PBE+U run on Eu2Zn3Ge (space group Pmc21) finished: cell volume per atom = 23 A^3/atom